compound; system; method; remark; result
the reaction N2H4* → 2 NH2* on Mo(110) precovered with 3.6 PF3 per nm²; 1.12 nm² cell; optB88-vdW//rev-vdW-DF2; "the same calculation in rev-vdW-DF2 missed its lab check on clean surfaces' barriers; any barrier to entering the layer is left out"; apparent activation energy relative to the gas-phase reactant -2.03 eV
reduced-density amorphous InGaZnO4 (ρ = 5.53 g cm⁻³); "O atom (bonded to 1 In and 2 Ga; 3.87 Å from the defect) at an O vacancy holding one H (charge -1; as H on metal; the missing O was bonded to 3 In and 1 Zn; nearest metals Zn at 2.1 Å, In at 2.3 Å, In at 2.5 Å, In at 2.5 Å and In at 2.8 Å)"; HSE06 on r2SCAN geometries; "such values missed their lab check; a learned potential made the glass; it may ionize in a larger cell; metals trap two of the electrons, and in HSE06 such forms are almost never as stable as charge +1"; C_Q(¹⁷O) 5.79 MHz